DFT results

Q: What does LAK give for intermetallic Co2Li11 (I-43m) (remark: not the ground state; doubtful: it includes the strain energy of another functional's geometry)?
A: The energy of formation is 0.24 eV/atom.

Q: What does DFT (PBE) give for hafnium tantalum carbide (Hf5TaC4) (P3m1)?
A: The density of states within about 0.2 eV of the Fermi level is 0.505 states/eV per atom.

Task: estimate the GW (G₀W₀@PBE) result for rocksalt KH.
Answer: theoretical smallest direct gap 5.954 eV

Task: estimate the DFT (PBE) result for Ba2CuTe3 (P-6).
Answer: volume 49.3 Å³/atom